Task: estimate the PBEsol result for Al3P2N (space group Cmc2_1, #36).
Answer: formation energy from the elements -0.79 eV/atom